Q: What does PET-OMat-S (machine-learned potential) give for NbSiC2 (P63mc) (-2.4% uniaxial strain along [11-20], other dimensions held)?
A: The energy relative to the unstrained cell is 7.176 meV/atom and the uniaxial stress, positive in tension is -8.003 GPa.

Q: What does PBEsol give for O6Si2Ti (C2, No. 5) (-0.8% biaxial strain parallel to (001))?
A: The energy relative to the unstrained cell is 0.610 meV/atom and the mean in-plane stress, positive in tension is -0.431 GPa.

Q: What does SevenNet-l3i5 (machine-learned potential) give for MoAl3 (I4/mmm) (+0.8% uniaxial strain along [110])?
A: The energy relative to the unstrained cell is 0.319 meV/atom and the uniaxial stress, positive in tension is 0.832 GPa.

Task: estimate the r2SCAN+rVV10 result for PbSb2Te4 (R-3m) (+1.5% biaxial strain in the (0001) plane).
Answer: energy relative to the unstrained cell 3.149 meV/atom and mean in-plane stress, positive in tension 0.998 GPa

Q: What does PBEsol give for MgIr2O4 (magnesium iridium oxide) (Fd-3m, No. 227) (+3% biaxial strain parallel to (001))?
A: The energy relative to the unstrained cell is 10.24 meV/atom and the mean in-plane stress, positive in tension is 4.750 GPa.

Q: What does PBEsol give for In2Ga5N7 (indium gallium nitride) (I-4m2, No. 119) (biaxially strained by +1.6% in the (001) plane, cell otherwise fixed)?
A: The energy relative to the unstrained cell is 6.933 meV/atom and the mean in-plane stress, positive in tension is 5.543 GPa.

Q: What does MACE-MPA-0 (machine-learned potential) give for LuSc2N3 (Immm) (+2.4% uniaxial strain along [001])?
A: The energy relative to the unstrained cell is 8.074 meV/atom and the uniaxial stress, positive in tension is 8.777 GPa.

Q: What does PBE+D3(BJ) give for S6TaTe2W3 (P3m1, No. 156) (+1.5% axial strain in the [1-100] direction)?
A: The energy relative to the unstrained cell is 1.704 meV/atom and the uniaxial stress, positive in tension is 1.717 GPa.

Task: estimate the PET-OMAD-S (machine-learned potential) result for delafossite-type CuN2Ta (+0.8% biaxial strain parallel to (10-10)).
Answer: energy relative to the unstrained cell 2.179 meV/atom and mean in-plane stress, positive in tension 3.534 GPa

Q: What does PET-OMat-S+D3(BJ) (machine-learned potential) give for AlAs2Ga5P4 (Cm, No. 8) (-1.5% biaxial strain parallel to (100))?
A: The energy relative to the unstrained cell is 3.822 meV/atom and the mean in-plane stress, positive in tension is -1.955 GPa.

Q: What does PBE give for Pb2ZrTiO6 (Amm2) (-2.25% biaxial strain in the (001) plane)?
A: The energy relative to the unstrained cell is 2.300 meV/atom and the mean in-plane stress, positive in tension is -1.292 GPa.

Q: What does rigid-ion Morse (force field) give for GeO6Si2 (C222, No. 21) (biaxially strained by -1.5% in the (001) plane, cell otherwise fixed)?
A: The energy relative to the unstrained cell is 5.703 meV/atom and the mean in-plane stress, positive in tension is -4.189 GPa.

Q: What does PET-OMAD-S (machine-learned potential) give for CN2Nb4 (I4/mmm, No. 139) (biaxially strained by +1.5% in the (001) plane, cell otherwise fixed)?
A: The energy relative to the unstrained cell is 10.39 meV/atom and the mean in-plane stress, positive in tension is 8.914 GPa.

Q: What does Tersoff (force field) give for ordered Ge0.1875Si0.8125 (Cm, No. 8) (-2% axial strain in the [100] direction)?
A: The energy relative to the unstrained cell is 4.215 meV/atom and the uniaxial stress, positive in tension is -3.298 GPa.

Task: estimate the PBE result for Pb3HfTi2O9 (lead hafnium titanium oxide) (P-3m1, No. 164) (biaxially strained by -3% in the (10-10) plane, cell otherwise fixed) (remark: doubtful).
Answer: energy relative to the unstrained cell 25.06 meV/atom

Task: estimate the PET-OMat-S (machine-learned potential) result for ZrNbO4 (zirconium niobium oxide) (R-3m, No. 166) (-1.5% axial strain in the [11-20] direction).
Answer: energy relative to the unstrained cell 2.024 meV/atom and uniaxial stress, positive in tension -4.014 GPa

Q: What does PBE give for HfZr2SnS8 (C2/m) (+3% biaxial strain in the (001) plane)?
A: The energy relative to the unstrained cell is 10.90 meV/atom and the mean in-plane stress, positive in tension is 2.528 GPa.

Task: estimate the GFN1-xTB (tight binding) result for 2H-SSeW (+1% biaxial strain parallel to (0001)) (remark: doubtful: it relaxed to a cell whose proportions differ from the given one's by over 8%).
Answer: energy relative to the unstrained cell 2.414 meV/atom and mean in-plane stress, positive in tension 2.121 GPa

Task: estimate the MACE-MPA-0 (machine-learned potential) result for RbKLa2Te4 (rubidium potassium lanthanum telluride) (C2/m, No. 12) (+0.5% axial strain in the [001] direction).
Answer: energy relative to the unstrained cell 0.139 meV/atom and uniaxial stress, positive in tension 0.219 GPa

Q: What does PBEsol give for BaCaTi2O6 (Fm-3m) (-2.4% biaxial strain in the (001) plane)?
A: The energy relative to the unstrained cell is 18.13 meV/atom and the mean in-plane stress, positive in tension is -10.26 GPa.

Q: What does PET-MAD-S 1.6 (machine-learned potential) give for Mg4GeSiO8 (P3m1) (+1.6% uniaxial strain along [0001])?
A: The energy relative to the unstrained cell is 2.607 meV/atom and the uniaxial stress, positive in tension is 4.919 GPa.

Q: What does PET-OMAD-S (machine-learned potential) give for Cu2BiSb (P-6m2) (-1% biaxial strain in the (0001) plane)?
A: The energy relative to the unstrained cell is 1.618 meV/atom and the mean in-plane stress, positive in tension is -1.310 GPa.

Task: estimate the PBEsol result for AlN3Ti4 MAX phase (-1.5% axial strain in the [0001] direction).
Answer: energy relative to the unstrained cell 2.599 meV/atom and uniaxial stress, positive in tension -5.049 GPa

Q: What does Stillinger-Weber (force field) give for ordered Cd0.2Zn0.8S (R3m, No. 160) (-1% axial strain in the [0001] direction)?
A: The energy relative to the unstrained cell is 0.589 meV/atom and the uniaxial stress, positive in tension is -0.926 GPa.